| Formula | Space group | Case | Theory | Net spin moment of the cell [μB] | Largest spin moment on one atom [μB] |
|---|---|---|---|---|---|
| Cl4 Cu1 Li3 | No. 160 | substitutional O impurity at the Cl site (OCl) (site 4 of 4), 1 in 16 | r2SCAN | 1 | 0.346 |
| Y2V2O7 | Fd-3m | Pd substituting for V, 1 in 8 | HSE12s | 7 | 0.898 |